DFT results

monoclinic Mg4NiPtS8 [C2/m]; MACE-MPA-0 (machine-learned potential); formation energy: -0.78 eV atom⁻¹